Simulation summary

Q: What does PBEsol give for Pb₃ZrPd₂ [Fmm2, no. 42]?
A: The softest optical mode frequency at q = 0 (negative if unstable) is 51.22 cm^-1.

Task: estimate the rev-vdW-DF2 result for Sn₃TaSe₈ [P2/m, no. 10].
Answer: formation energy -0.43 eV per atom

Q: What does MACE-MPA-0+D3(BJ) (machine-learned potential) give for InHgTeI [P3m1, no. 156]?
A: The volume is 36.3 A^3/atom.

Q: What does r²SCAN give for Pb4SSe2Te [P4/mmm]?
A: The softest optical mode frequency at q = 0 (negative if unstable) is -68.57 cm^-1.

Task: estimate the PET-OMat-S (machine-learned potential) result for Ga₅CoU [P4/mmm, no. 123] (uniaxial [001] strain of +1%).
Answer: softest optical mode frequency at q = 0 (negative if unstable) 98.87 cm^-1

Q: What does r²SCAN give for NiCo₅Ir [Cmmm, no. 65] (biaxially strained by +3% in the (100) plane, cell otherwise fixed)?
A: The net spin moment is 1.57 Bohr magnetons per atom.

Task: estimate the HSE06 result for TiInAuCu₂Se₄ [P-42m, no. 111].
Answer: formation energy -0.56 eV per atom

Task: estimate the PBEsol+DMFT result for Co₃FeB₄ [Pm, no. 6] (uniaxial [010] strain of -0.75%).
Answer: largest paramagnetic-state d-shell local moment at long times 0.568 Bohr magnetons, max. instantaneous d moment 1.767 Bohr magnetons and mass enhancement factor 1.625

Q: What does HSE06 give for TiHfScKO₆ [F-43m, no. 216]?
A: The electron band mass is 0.74 m₀.

Q: What does r²SCAN give for Cd₂GaFe₃ [P4/mmm, no. 123]?
A: The DOS near E_F (about ±0.2 eV) is 0.460 states/eV per atom, the spin polarisation of the electronic states near the Fermi level is -43.29 %, the largest on-site spin moment is 3.011 Bohr magnetons and the orbital magnetic moment of the most magnetic element is 0.052 Bohr magnetons.

Q: What does LDA give for CuZn₇O₈ [P4/mmm, no. 123]?
A: The DOS near E_F (about ±0.4 eV) is 0.141 states/eV per atom and the largest on-site spin moment is 0.000 Bohr magnetons.

Task: estimate the PBEsol result for ZnCdS₂ [P-4m2, no. 115].
Answer: ε_s 9.6